Q: What does r²SCAN+rVV10 give for Pnma PtSi(101) on P-3m1 Ge2Sb2Te5(0001)?
A: The d_min (film–substrate) is 2.68 angstrom and the interface dipole (ID) is 0.656 eV.

Q: What does dielectric-dependent PBE0 give for the 4H-SiC–a-TaO2.14N0.24 interface (remark: a learned potential made the glass)?
A: The theoretical insulator band gap is 4.78 eV.

Task: estimate the r²SCAN+rVV10 with HSE06 band edges result for Sr3V2O8(0001) (R-3m) on BaSnO3(100) (Pm-3m).
Answer: valence band offset (Sr3V2O8 relative to BaSnO3) -0.833 eV and conduction band offset (Sr3V2O8 relative to BaSnO3) 1.82 eV

Task: estimate the r²SCAN+rVV10 result for the Li(110)/NbC(001) (rock salt structure) interface.
Answer: separation work 1.74 J/m2, work of adhesion (capped at twice the metal surface energy) 1.10 J/m2, wetting angle θ 0 ° and equilibrium interfacial distance d0 1.96 angstrom

Task: estimate the r²SCAN+rVV10 with HSE06 band edges result for AgCl(100) (Fm-3m) on SnSb2Te4(0001) (R-3m), coincidence cell 2.
Answer: valence band offset (AgCl relative to SnSb2Te4) -0.858 eV and conduction band offset (AgCl relative to SnSb2Te4) 1.28 eV

Q: What does r²SCAN give for the a-SiO2/a-HfO2 heterostructure with a ternary oxide interlayer of 50 cation% Pb and 50 cation% Zr (remark: a learned potential made the glass)?
A: The ΔVt is -0.536 V, the thickness increment Δt is 2.88 angstrom and the relative energy per cation (crystalline oxide = 0) is -0.099 eV.

Q: What does r²SCAN give for HfZrC in Imma?
A: The volume is 16.9 Å³ per atom.

Task: estimate the r²SCAN+rVV10 with HSE06 band edges result for Cs2TeBr6(111) (Fm-3m) on TeO2(110) (P4_12_12).
Answer: valence band offset (Cs2TeBr6 relative to TeO2) 0.199 eV and conduction band offset (Cs2TeBr6 relative to TeO2) -1.49 eV